| Crystal | Symmetry | Case | Functional | Calculated band gap [eV] |
|---|---|---|---|---|
| PtSnSeS2 | C2/m | under biaxial strain of -0.75% in the (010) plane | rVV10 | 0.74 |